Calculated properties

TaV3N3 (tantalum vanadium nitride) in C2/m, monoclinic was studied in RPA@r2SCAN, where its energy of mixing from V4N3 and Ta4N3 in the I4/mmm structure equals 9.284 meV/atom.